DFT results

compound  symmetry  case  method  remark  result
adsorbed Pt cluster of size n = 3 on Al(111)  -  prior to any reaction with the substrate  RPBE  the same calculation in r2SCAN+rVV10 missed its lab check  energy of the heaped or upright form less the flat-lying form 2.41 eV
P at the Σ7 (21-30)[0001] STGB of Ru (hcp)  -  solute coverage 1.64 atoms/nm²  RPBE  the same calculation in r2SCAN missed its lab check  lowest segregation energy E_seg,min with respect to the most stable solute site in bulk Ru (negative if bound) -2.04 eV
2,2,6,6-tetramethyl-3,5-heptanedione (enol) adsorbed on hydroxylated monoclinic ZrO2(-111), with 4.5 bridging OH per nm²  -  coverage 0.56 × 10¹⁴ cm⁻², molecular state  rev-vdW-DF2//r2SCAN+rVV10  not checked against measurements; at best metastable, as a reacted form is lower in r2SCAN+rVV10  adsorption energy, defined as E(adsorbate/surface) − E(surface) − E(free adsorbate) -1.06 eV
diamond cubic silicon  Fd-3m, No. 227  K at an interstitial site, defects of charge +1 at 1 × 10²⁰ cm⁻³, no scattering by free electrons or holes  PBEsol (partly with r2SCAN force constants) + T-matrix and Boltzmann transport  the same calculation in r2SCAN missed its lab check on dopants that give free carriers  average phonon-defect scattering rate at 1 THz 0.13 ns⁻¹; average phonon-defect scattering rate at 1.5 THz 0.80 ns⁻¹; average phonon-defect scattering rate at 2 THz 3.3 ns⁻¹; average phonon-defect scattering rate at 3 THz 56 ns⁻¹; average phonon-defect scattering rate at 4 THz 110 ns⁻¹; average phonon-defect scattering rate at 6 THz 190 ns⁻¹
gas-phase reaction WF6 + SiH3NHSiH3 → W(N(SiH3)2)F5 + HF  -  second reactant: a molecular model of an imide bridge; surface modeled: silicon nitride  transition-state theory with Eckart tunneling on ωB97M-V//ωB97X-D3(BJ)  not checked against measurements  base-10 logarithm of the limiting high-pressure rate constant k∞ in cm³ molecule⁻¹ s⁻¹ at 100 °C -31.0; base-10 logarithm of the limiting high-pressure rate constant k∞ in cm³ molecule⁻¹ s⁻¹ at 200 °C -27.7; base-10 logarithm of the limiting high-pressure rate constant k∞ in cm³ molecule⁻¹ s⁻¹ at 300 °C -25.5; base-10 logarithm of the limiting high-pressure rate constant k∞ in cm³ molecule⁻¹ s⁻¹ at 400 °C -24.0
dehydrated surface of amorphous SiO2 bearing strained, exposed Si centers and 1.4 free OH groups per square nanometer  -  reaction [C6H5N]H* + MoCl5 → [C6H5N]MoCl4* + HCl at a full inhibitor layer of aniline (bound by aniline → C6H6N* + H*; 1.4 per nm²), in-plane cell area 1.45 nm²  HSE06-D3(BJ)//r2SCAN+rVV10  not checked against measurements; one patch of a glass that a learned potential made; the slab has a lower form  reaction energy to the adsorbed products, relative to the separated reactants -0.54 eV; reaction energy from the separated reactants to the separated products -0.12 eV
a-InGaZnO (In:Ga:Zn = 3:1:2)  -  O atom (bonded to 3 In and 1 Zn; 2.86 Å from the defect) at an O vacancy (charge 0; the missing O was bonded to 2 In and 2 Zn; nearest metals Zn at 1.7 Å, In at 2.0 Å, Zn at 2.3 Å, In at 2.5 Å and In at 3.2 Å)  DFT-r2SCAN  such values missed their lab check; a learned potential made the glass; it may ionize in a larger cell  electric quadrupole coupling constant C_Q of the O-17 nucleus -1.63 MHz; ηQ 0.65
reaction Nb(cyclo[CCHCHCHCH])(Cp)* → Nb(Cp)* + cyclo[CCHCHCHCH]* on Si-terminated NbSi2(10-12)  -  -  harmonic transition-state theory on optB88-vdW//rev-vdW-DF2  the same calculation in rev-vdW-DF2 missed its lab check on barriers; the barrier may be far too high, as the path may not begin at the reactant's lowest pose  log10(kf/s⁻¹) at 200 °C 6.2; log10(kf/s⁻¹) at 300 °C 7.5; log10(kf/s⁻¹) at 400 °C 8.5
Hf site occupied by Ti in a stack of amorphous HfO2 between two TiN(001) contacts with an extra 5.2 O per nm²  -  site coordinated to 1 N and 7 O, 2.6 Å from the electrode's surface plane at interface 1, 8.6×10¹³ cm⁻²  DFT-HSE06  one site in one model; a hybrid's energy for a metal is a doubtful reference; not checked against measurements  formation energy at the electrode's Fermi level (against hcp Ti and hcp Hf) 1.70 eV
bare Cu(111)  -  reaction Hf(NMe2)4 → C8H23HfN4* + H* (by C-H scission; Hf(NMe2)4 = tetrakis(dimethylamido)hafnium) at a full inhibitor layer of pyridine (bound by pyridine → C5H4N* + ½ H2; 4.7 per nm²), less one molecule per cell,, 1.48 nm² cell  r2SCAN+rVV10  not checked against measurements; a product has no bond to the surface, and might desorb  reaction energy to the adsorbed products, relative to the separated reactants 0.23 eV
rutile TiO2  P42/mnm  interstitial Ag  r2SCAN with HSE06 band edges  a lower state may be missing; a charge may not be stable; the guest may have taken a host atom's site; such peaks were too low in GaN  luminescence band maximum for radiative capture of an electron by the defect with charge +2 1.21 eV
low-density a-InGaZnO4 (ρ = 4.75 g/cm³)  -  O atom (bonded to 1 In, 1 Ga and 2 Zn; 3.95 Å from the defect) at interstitial H (charge +1; as a hydroxyl; nearest metals Zn at 2.5 Å, In at 2.6 Å, Zn at 2.6 Å, In at 2.8 Å and In at 3.0 Å)  HSE06 on r2SCAN geometries  such values missed their lab check; a learned potential made the glass  electric quadrupole coupling constant C_Q of the O-17 nucleus 2.77 MHz